[DFT-r2SCAN] YFe6Ga6 [Immm]: stiffness matrix element C11 = 242 GPa, stiffness matrix element C12 = 60.8 GPa, stiffness matrix element C13 = 84.6 GPa, stiffness matrix element C22 = 261 GPa, stiffness matrix element C23 = 48.3 GPa, stiffness matrix element C33 = 249 GPa
[r2SCAN+rVV10] C6H16Cl4N4Pt [P2_1/c]: cohesion energy calculated with SO coupling = 4.02 eV/atom